First-principles data

Formula	Symmetry	Case	Method	Remark	Result
CaO	Fm-3m	(110) cleavage, cut between atomic planes 1.69 Å apart, with Ca and O outermost on both sides	HSE06 on r²SCAN geometries	not checked against measurements	work of cleavage into two relaxed (1×1) surfaces 3.25 J m-2
Cu	Fm-3m	brittle cleavage along a (100) sheet of Sc solutes occupying Cu lattice sites, 3.92 Sc per nm² or 1 per 4 primitive cells of the plane, neutral cell, cut between atomic planes 1.79 Å apart	r2SCAN	not checked against measurements	ideal work of separation to form two relaxed surfaces 3.07 J m-2
Al3Zr	I4/mmm	(100) cleavage, D023 structure, cut between atomic planes 2.00 Å apart, with Zr and Al outermost on both sides	r²SCAN+rVV10 on r²SCAN geometries	not checked against measurements	work of cleavage into two relaxed (1×1) surfaces 3.90 J m-2; unrelaxed cleavage energy (total for both faces) 3.97 J m-2; σ_max of the rigid traction–separation curve (estimated at the r²SCAN peak position) 26.3 GPa
Co	P63/mmc	brittle cleavage along a (0001) sheet of Ca solutes occupying Co lattice sites, 4.78 Ca per nm² or 1 per 4 primitive cells of the plane, neutral cell, cut between atomic planes 1.98 Å apart	RPBE on rescaled PBEsol geometries	not checked against measurements	ideal work of separation to form two relaxed surfaces 1.104 J m-2
CoSi	P213	(100) cleavage, B20 structure, cut between atomic planes 1.28 Å apart, with Co and Si outermost on both sides	r2SCAN	not checked against measurements; r2SCAN probably overstates the clean faces' magnetism	work of cleavage into two relaxed (1×1) surfaces 4.05 J m-2; unrelaxed cleavage energy (total for both faces) 4.33 J m-2; ideal cleavage strength (rigid separation) 35.1 GPa; displacement jump at peak traction 0.49 angstrom; unrelaxed cleavage energy per broken bond 0.37 eV
IrO2	P42/mnm	(100) cleavage, rutile-type structure, cut between atomic planes 0.53 Å apart, with O outermost on both sides	r2SCAN	not checked against measurements; r2SCAN probably overstates the clean faces' magnetism	work of cleavage into two relaxed (1×1) surfaces 4.69 J m-2; unrelaxed cleavage energy (total for both faces) 5.05 J m-2; ideal cleavage strength (rigid separation) 42.9 GPa; displacement jump at peak traction 0.45 angstrom; unrelaxed cleavage energy per broken bond 2.23 eV
CdSe	F-43m	(110) cleavage, cut between atomic planes 2.17 Å apart, with Cd and Se outermost on both sides	r²SCAN+rVV10 on r²SCAN geometries	not checked against measurements	work of cleavage into two relaxed (1×1) surfaces 0.936 J m-2; unrelaxed cleavage energy (total for both faces) 1.469 J m-2; σ_max of the rigid traction–separation curve (estimated at the r²SCAN peak position) 9.06 GPa